Simulation summary

Formula, Case, Method, Remark, Energy of the segregated solute minus that at its most stable site in bulk Ru [eV]
Zn diffusion along the coincidence-site-lattice interface between Ru(0001) and Ti-terminated TiN(111), "surface cell ratio 16:13, misorientation 13.9°, ε1 = 0.3% and ε2 = 0.3% in TiN", DFT (r2SCAN), this method missed its lab check; an idealized interface, -0.53
Si diffusion along the (21-31) twin boundary in hcp Ru, -, DFT (r2SCAN), this method missed its lab check, -1.13